* ordered Na$_{0.5}$Li$_{0.5}$NbBr$_6$ (space group Pc, no. 7), two-dimensional crystal, 2 layers: HSE06@PBE calculated band gap E$_g$ 2.78 eV
* SrH$_4$O$_3$ (space group Pmc2$_1$, no. 26), two-dimensional crystal, 1 layer: HSE06@PBE calculated band gap E$_g$ 6.07 eV
* sodium palladium arsenide (Na$_2$PdAs$_2$) (space group Cmcm, no. 63), (100) surface plane, 12.0 Å film: HSE06@PBE calculated band gap E$_g$ 1.08 eV
* Ba2SeS3 (space group P1): HSE calculated band gap E$_g$ 2.12 eV